{"formula": "Hf2NbZn", "sg": "P4/mmm, tetragonal", "xc": "DFT-PBEsol", "volume [Å^3/atom]": 18.4}
{"formula": "PtZnC4N4", "sg": "P42/mcm, tetragonal", "xc": "DFT (r2SCAN)", "calculated E_g [eV]": 4.46}
{"formula": "Y2WN4", "sg": "Fddd, orthorhombic", "case": "on the lattice of La2WN4", "xc": "DFT-PBEsol", "remark": "doubtful", "one-third of the trace of the high-frequency dielectric tensor": 6.728, "orientationally averaged refractive index in the long-wavelength limit": 2.594}
{"formula": "NbHfC", "sg": "P3m1, trigonal", "xc": "DFT-PBEsol", "minimum optical phonon frequency ω_min at the Γ point (imaginary modes negative) [1/cm]": 137.8}
{"formula": "Sr2AuAs", "sg": "Fm-3m, cubic", "xc": "r2SCAN0", "calculated direct gap E_g,dir [eV]": 1.909}
{"formula": "ScHAt2", "sg": "P63/mmc", "xc": "rVV10", "average electron effective mass [m₀]": 0.87}
{"formula": "Zr2AuAg", "sg": "P4mm, tetragonal", "xc": "AM05", "formation energy [eV atom⁻¹]": -0.36}
{"formula": "Ti3VC2N2", "sg": "Cmmm, orthorhombic", "xc": "MACE-MPA-0 (machine-learned potential)", "bulk modulus K [GPa]": 294}